Crystal & Space group & System & Theory & Computed E_g^dir [eV] \\
\hline
cubic Ba1 Bi1 Hg1 Na1(110) slab & #216 & thickness t = 5.7 Å & DFT (PBEsol) & 0.904 \\